Within PBE0-D3(BJ)//ωB97X-D3(BJ), the unimolecular decomposition of TaCl2Br3(g) to TaCl2Br2(g) and Br(g) (remark: not checked against measurements) is found to have a bond dissociation energy (BDE) at 0 K of 2.93 eV.
the unimolecular decomposition of TaF2Cl3(g) to TaF2Cl2(g) and Cl(g) was studied in r²SCAN-D4//ωB97X-D3(BJ) (remark: not checked against measurements), where its bond dissociation energy (BDE) at 0 K equals 4.15 eV.
the gas-phase dissociation Ge(iPr)Cl3 → Ge(iPr)Cl2 + Cl was studied in B2GP-PLYP-D3(BJ)//ωB97X-D3(BJ) (remark: not checked against measurements), where its bond dissociation energy (BDE) at 0 K equals 4.00 eV.
the gas-phase dissociation HfCpBr3 → HfBr3 + Cp was studied in ωB97M-V//ωB97X-D3(BJ) (remark: not checked against measurements), where its bond dissociation energy (BDE) at 0 K equals 4.59 eV.
Within ωB97M-V//ωB97X-D3(BJ), the gas-phase dissociation AlH3(PMe3) → AlH3 + PMe3 (remark: not checked against measurements) is found to have a bond dissociation energy (BDE) at 0 K of 1.07 eV.
the gas-phase dissociation MnCp(OH) → Mn(OH) + Cp was studied in ωB97M-V//ωB97X-D3(BJ) (remark: not checked against measurements), where its bond dissociation energy (BDE) at 0 K equals 3.34 eV.
the gas-phase dissociation SeCl(NHMe) → Se(NHMe) + Cl was studied in B2GP-PLYP-D3(BJ)//ωB97X-D3(BJ) (remark: not checked against measurements), where its bond dissociation energy (BDE) at 0 K equals 2.49 eV.
the unimolecular decomposition of SiS2(g) to SiS(g) and S(g) was studied in B2GP-PLYP-D3(BJ)//ωB97X-D3(BJ) (remark: not checked against measurements), where its bond dissociation energy (BDE) at 0 K equals 3.41 eV.
the gas-phase dissociation Me-amd → CH3NC(CH3)NCH2 + H (parent molecule: the neutral radical of the N,N'-dimethylacetamidinato ligand) was studied in B2GP-PLYP-D3(BJ)//ωB97X-D3(BJ) (remark: not checked against measurements), where its bond dissociation energy (BDE) at 0 K equals 1.59 eV.
the unimolecular decomposition of HfHF(g) to HfF(g) and H(g) was studied in CCSD(T)//ωB97X-D3(BJ) (remark: not checked against measurements), where its bond dissociation energy (BDE) at 0 K equals 2.63 eV.
Within r²SCAN-D4//ωB97X-D3(BJ), the gas-phase dissociation SiHBrI → SiHBr + I (remark: not checked against measurements) is found to have a bond dissociation energy (BDE) at 0 K of 2.23 eV.
Within B2GP-PLYP-D3(BJ)//ωB97X-D3(BJ), the unimolecular decomposition of SeO2Br(g) to SeO2(g) and Br(g) (remark: not checked against measurements) is found to have a bond dissociation energy (BDE) at 0 K of 0.04 eV.
Within r²SCAN-D4//ωB97X-D3(BJ), the loss of H2O from AlH(OH2) to give AlH in the gas phase (remark: not checked against measurements; a structure keeps a stray imaginary mode) is found to have a bond dissociation energy (BDE) at 0 K of 0.44 eV.
the gas-phase dissociation AlMe(vinyl) → Al(vinyl) + CH3 was studied in PBE0-D3(BJ)//ωB97X-D3(BJ) (remark: not checked against measurements), where its bond dissociation energy (BDE) at 0 K equals 1.96 eV.
Within CCSD(T)//ωB97X-D3(BJ), the gas-phase dissociation VMe → V + CH3 (remark: not checked against measurements; a ground state's spin is unsure) is found to have a bond dissociation energy (BDE) at 0 K of 2.14 eV.
the unimolecular decomposition of WO2Cl2(g) to WO2Cl(g) and Cl(g) was studied in CCSD(T)//ωB97X-D3(BJ) (remark: not checked against measurements; some of this molecule's thresholds have a large triples correction), where its bond dissociation energy (BDE) at 0 K equals 4.57 eV.
Within CCSD(T)//ωB97X-D3(BJ), the unimolecular decomposition of CFClI(g) to CFCl(g) and I(g) (remark: not checked against measurements) is found to have a bond dissociation energy (BDE) at 0 K of 1.15 eV.
Within r²SCAN-D4//ωB97X-D3(BJ), the unimolecular decomposition of IrCl(OH)(g) to Ir(OH)(g) and Cl(g) (remark: not checked against measurements) is found to have a bond dissociation energy (BDE) at 0 K of 4.20 eV.
Within B2GP-PLYP-D3(BJ)//ωB97X-D3(BJ), the gas-phase dissociation SnMe3(NMe2) → SnMe3 + NMe2 (remark: not checked against measurements) is found to have a bond dissociation energy (BDE) at 0 K of 2.75 eV.
Within r²SCAN-D4//ωB97X-D3(BJ), the loss of NH2 from ZnH(NH2) to give ZnH in the gas phase (remark: not checked against measurements) is found to have a bond dissociation energy (BDE) at 0 K of 3.44 eV.
Within B2GP-PLYP-D3(BJ)//ωB97X-D3(BJ), the gas-phase dissociation SnCl3(NEtMe) → SnCl3 + NEtMe (remark: not checked against measurements) is found to have a bond dissociation energy (BDE) at 0 K of 2.55 eV.
Within ωB97M-V//ωB97X-D3(BJ), the gas-phase dissociation SiF3(dmp) → SiF3 + dmp (dmp: 3-dimethylaminopropyl) (remark: not checked against measurements) is found to have a bond dissociation energy (BDE) at 0 K of 4.50 eV.
Within PBE0-D3(BJ)//ωB97X-D3(BJ), the gas-phase dissociation InMe(Me-amd) → InMe + Me-amd (Me-amd: N,N'-dimethylacetamidinato) (remark: not checked against measurements) is found to have a bond dissociation energy (BDE) at 0 K of 1.91 eV.
the loss of NH2 from InH(NH2)2 to give InH(NH2) in the gas phase was studied in CCSD(T)//ωB97X-D3(BJ) (remark: not checked against measurements), where its bond dissociation energy (BDE) at 0 K equals 3.20 eV.